Computed values

Calculations on Cu2 Ge1 O3 (Cc) with MACE-MPA-0+D3(BJ) (machine-learned potential) yield a Voigt–Reuss–Hill shear modulus of 20.07 GPa, an E_VRH of 54.97 GPa, an isotropic Poisson ratio (VRH) of 0.369, a longitudinal sound speed in the polycrystalline material of 4.179 km/s, a v_t (polycrystal) of 1.904 km/s and an elastic Debye temperature θ_D of 276.2 K.
Calculations on Au1 Cu1 Ga4 (P4/mmm) with PET-OMat-S (machine-learned potential) yield a Voigt–Reuss–Hill shear modulus of 22.99 GPa, an E_VRH of 62.57 GPa, an elastic modulus C11 of 105.2 GPa, an elastic modulus C12 of 51.83 GPa, an elastic modulus C13 of 65.40 GPa and an elastic modulus C33 of 100.6 GPa.
Calculations on Ag2 Pt3 Zn1 (P4/mmm) with PET-OMat-S (machine-learned potential) yield a Voigt–Reuss–Hill shear modulus of 42.70 GPa, an E_VRH of 117.4 GPa, an elastic modulus C11 of 247.0 GPa, an elastic modulus C12 of 90.47 GPa, an elastic modulus C13 of 137.7 GPa and an elastic modulus C33 of 183.9 GPa.
Calculations on C3 Ta1 W3 Zr2 (P3m1) with PET-OMat-S (machine-learned potential) yield a Voigt–Reuss–Hill shear modulus of 92.50 GPa, an E_VRH of 243.2 GPa, an elastic modulus C11 of 385.1 GPa, an elastic modulus C12 of 118.5 GPa, an elastic modulus C13 of 143.0 GPa and an elastic modulus C33 of 388.5 GPa.
Calculations on Cu3 Ga1 Ti2 (R-3m) with PET-OMat-S (machine-learned potential) yield a Voigt–Reuss–Hill shear modulus of 57.11 GPa, an E_VRH of 147.6 GPa, an elastic modulus C11 of 201.1 GPa, an elastic modulus C12 of 79.02 GPa, an elastic modulus C13 of 78.52 GPa and an elastic modulus C33 of 192.9 GPa.
With PET-OMat-S (machine-learned potential), we obtain for Mg1 Mn1 Pt2 Sr1 (I-4m2) (remark: not the ground state) a Voigt–Reuss–Hill shear modulus of 30.30 GPa, an E_VRH of 80.56 GPa, an elastic modulus C11 of 104.6 GPa, an elastic modulus C12 of 57.62 GPa, an elastic modulus C13 of 64.70 GPa and an elastic modulus C33 of 133.2 GPa.
With PET-OMat-S+D3(BJ) (machine-learned potential), we obtain for In1 La1 Se3 (Pnma) a Voigt–Reuss–Hill shear modulus of 19.66 GPa, an E_VRH of 52.53 GPa, an isotropic Poisson ratio (VRH) of 0.336, a longitudinal sound speed in the polycrystalline material of 3.569 km/s, a v_t (polycrystal) of 1.773 km/s and an elastic Debye temperature θ_D of 199.8 K.
Calculations on Fe1 Li1 O6 Sn2 (R3) with Hartree-Fock (remark: not the ground state) yield a Voigt–Reuss–Hill shear modulus of 92.39 GPa, an E_VRH of 234.7 GPa, an elastic modulus C11 of 341.2 GPa, an elastic modulus C12 of 133.7 GPa, an elastic modulus C13 of 81.68 GPa and an elastic modulus C33 of 273.7 GPa.
With SevenNet-0 (machine-learned potential), we obtain for Cd1 O4 Zn3 (Amm2) a Voigt–Reuss–Hill shear modulus of 27.07 GPa, an E_VRH of 75.13 GPa, an isotropic Poisson ratio (VRH) of 0.388, a longitudinal sound speed in the polycrystalline material of 5.186 km/s, a v_t (polycrystal) of 2.221 km/s and an elastic Debye temperature θ_D of 309.4 K.
With GGA-PBEsol, we obtain for Sn1 Te4 Zn2 (I-4) a Voigt–Reuss–Hill shear modulus of 18.95 GPa, an E_VRH of 47.66 GPa, an elastic modulus C11 of 49.31 GPa, an elastic modulus C12 of 26.67 GPa and an elastic modulus C13 of 23.72 GPa.
With PET-OMAD-S (machine-learned potential), we obtain for Al1 Ga1 In6 N8 (P3m1) a Voigt–Reuss–Hill shear modulus of 55.22 GPa, an E_VRH of 146.5 GPa, an elastic modulus C11 of 213.6 GPa, an elastic modulus C12 of 104.8 GPa, an elastic modulus C13 of 92.46 GPa and an elastic modulus C33 of 259.4 GPa.
Calculations on Au2In5Sn3 (P1) with GGA-PBEsol yield a Voigt–Reuss–Hill shear modulus of 15.47 GPa, an E_VRH of 42.71 GPa, a highest Gamma-point phonon wavenumber of the calculated cell of 144.4 cm-1, an isotropic Poisson ratio (VRH) of 0.381, a longitudinal sound speed in the polycrystalline material of 2.976 km/s and a v_t (polycrystal) of 1.307 km/s.
Calculations on Cd3 Hg3 Se2 Te4 (Cm) with Stillinger-Weber (force field) yield a Voigt–Reuss–Hill shear modulus of 19.23 GPa, an E_VRH of 50.58 GPa, an isotropic Poisson ratio (VRH) of 0.315, a longitudinal sound speed in the polycrystalline material of 3.185 km/s, a v_t (polycrystal) of 1.655 km/s and an elastic Debye temperature θ_D of 174.3 K.
With GGA-PBEsol, we obtain for AuBO2 (Cc) a Voigt–Reuss–Hill shear modulus of 13.92 GPa, an E_VRH of 35.56 GPa, an isotropic Poisson ratio (VRH) of 0.277, a longitudinal sound speed in the polycrystalline material of 2.527 km/s and a v_t (polycrystal) of 1.403 km/s.
Calculations on Mo1 Nb2 W1 (F-43m) with PET-OMAD-S (machine-learned potential) yield a Voigt–Reuss–Hill shear modulus of 63.48 GPa, an E_VRH of 173.0 GPa, an elastic modulus C11 of 319.5 GPa, an elastic modulus C12 of 154.9 GPa, an elastic modulus C44 of 53.30 GPa and an isotropic Poisson ratio (VRH) of 0.362.
Calculations on B1 Ga5 In1 Sb7 (R3m) with GGA-PBEsol yield a Voigt–Reuss–Hill shear modulus of 29.29 GPa, an E_VRH of 74.21 GPa, an elastic modulus C11 of 92.15 GPa, an elastic modulus C12 of 34.50 GPa, an elastic modulus C13 of 28.37 GPa and an elastic modulus C33 of 111.6 GPa.